{"formula": "β-ZrF4(100)", "case": "reaction Zr* + 4 F* + 2 H2(g) → Zr vacancy + ZrH2F2(g) + 2 HF(g) at a top Zr atom (originally bonded to 6 F), 1.54 nm² cell", "xc": "RPBE//r2SCAN+rVV10", "remark": "r2SCAN+rVV10 missed its lab check on which materials etch", "overall reaction energy per atom removed [eV]": 5.00}
{"formula": "amorphous HfO2 (6.7 F nm⁻²)", "case": "reaction Hf* + 4 F* + H2(g) → Hf vacancy + HfHF3(g) + HF(g) at a top Hf atom (originally bonded to 5 F and 1 O), periodic surface cell, 1.19 nm² in area", "xc": "RPBE//r2SCAN+rVV10", "remark": "r2SCAN+rVV10 missed its lab check on which materials etch; one patch of a glass that a learned potential made; the surface is metastable, as it has a lower form", "overall reaction energy per atom removed [eV]": 3.50}
{"formula": "amorphous AlF3", "case": "reaction Al* + 3 F* + 2 PMe3(g) → Al vacancy + AlF3(PMe3)2(g) at a top Al atom (originally bonded to 5 F), 1.39 nm² cell", "xc": "HSE06-D3(BJ)//r2SCAN+rVV10", "remark": "not checked against measurements; one site of one small amorphous model", "overall reaction energy per atom removed [eV]": 1.63}
{"formula": "fluorinated α-Al2O3 (0001) surface with an F coverage of 10.2 nm⁻²", "case": "reaction Al* + 3 F* + Hhfac(g) → Al vacancy + AlF2(hfac)(g) + HF(g) at a top Al atom (originally bonded to 3 F and 3 O), reconstructed surface, 1.37 nm² cell", "xc": "r2SCAN+rVV10", "remark": "this method missed its lab check on which materials etch; the starting site has a lower form; the surface has many rebuilt forms, and lower ones may exist", "overall reaction energy per atom removed [eV]": 3.78}
{"formula": "a-HfF4", "case": "reaction Hf* + 4 F* + 2 CO(g) → Hf vacancy + HfF4(CO)2(g) at a top Hf atom (originally bonded to 6 F), periodic surface cell, 1.39 nm² in area", "xc": "RPBE//r2SCAN+rVV10", "remark": "not checked against measurements; one site of one small amorphous model", "overall reaction energy per atom removed [eV]": 0.56}
{"formula": "β-ZrF4(100) bearing one additional ZrF4 unit", "case": "reaction Zr* + 4 F* + Hhfac(g) → ZrF3(hfac)(g) + HF(g) at the added Zr atom (originally bonded to 6 F), periodic surface cell, 1.54 nm² in area", "xc": "r2SCAN+rVV10", "remark": "this method missed its lab check on which materials etch", "overall reaction energy per atom removed [eV]": 1.95}
{"formula": "m-HfO2(-111) fluorinated to 18.3 F per nm²", "case": "reaction Hf* + 4 F* + 2 PMe3(g) → Hf vacancy + HfF4(PMe3)2(g) at a top Hf atom (originally bonded to already come out onto the surface, 6.3 Å from its site, and has 6 F), reconstructed surface, 1.31 nm² cell", "xc": "rev-vdW-DF2//r2SCAN+rVV10", "remark": "not checked against measurements; the surface has many rebuilt forms, and lower ones may exist; the surface is metastable, as it has a lower form", "overall reaction energy per atom removed [eV]": 0.74}
{"formula": "fluorine-passivated β-Ga2O3(010) with 11.6 fluorine atoms per nm²", "case": "reaction Ga* + 3 F* + 2 HCOOH(g) → Ga vacancy + GaF(HCOO)2(g) + 2 HF(g) at a top Ga atom (originally bonded to 3 F and 2 O), periodic surface cell, 1.37 nm² in area", "xc": "HSE06-D3(BJ)//r2SCAN+rVV10", "remark": "r2SCAN+rVV10 missed its lab check on which materials etch; the surface is metastable, as it has a lower form", "overall reaction energy per atom removed [eV]": 3.82}
{"formula": "adatom-bearing Co(0001)", "case": "reaction Co* + Hacac(g) → Co(acac)(g) + 0.5 H2(g) at the added Co atom (originally bonded to 3 Co), periodic surface cell, 1.31 nm² in area", "xc": "rev-vdW-DF2//r2SCAN+rVV10", "remark": "not checked against measurements; its electronic state is in doubt", "overall reaction energy per atom removed [eV]": 2.08}
{"formula": "amorphous AlOF", "case": "reaction Al* + 3 F* + CH4(g) → Al vacancy + AlF2(CH3)(g) + HF(g) at a top Al atom (originally bonded to 4 F and 2 O), in a rebuilt form of the surface, 1.39 nm² cell", "xc": "rev-vdW-DF2//r2SCAN+rVV10", "remark": "r2SCAN+rVV10 missed its lab check on which materials etch; one site of one small amorphous model", "overall reaction energy per atom removed [eV]": 6.34}
{"formula": "InF3 (01-12) surface", "case": "reaction In* + 3 F* + H(Me2amd)(g) → In vacancy + InF2(Me2amd)(g) + HF(g) (Me2amd = N,N'-dimethylacetamidinate) at a top In atom (originally bonded to 6 F), periodic surface cell, 1.17 nm² in area", "xc": "rev-vdW-DF2//r2SCAN+rVV10", "remark": "r2SCAN+rVV10 missed its lab check on which materials etch", "overall reaction energy per atom removed [eV]": 3.59}
{"formula": "fluorinated w-ZnO(10-10) (11.9 F/nm²)", "case": "reaction Zn* + 2 F* + 2 NH3(g) → Zn vacancy + Zn(NH2)2(g) + 2 HF(g) at a top Zn atom (originally bonded to 4 F and 1 O), periodic surface cell, 1.34 nm² in area", "xc": "RPBE//r2SCAN+rVV10", "remark": "r2SCAN+rVV10 missed its lab check on which materials etch; the surface is metastable, as it has a lower form", "overall reaction energy per atom removed [eV]": 2.50}
{"formula": "ScF3(100) at its fivefold site", "case": "reaction Sc* + 3 F* + 3 SiI4(g) → Sc vacancy + ScI3(g) + 3 SiFI3(g) at a top Sc atom (originally bonded to 5 F), 1.62 nm² cell", "xc": "RPBE//r2SCAN+rVV10", "remark": "r2SCAN+rVV10 missed its lab check on which materials etch; the vacancy's form may be peculiar to r2SCAN+rVV10", "overall reaction energy per atom removed [eV]": 3.96}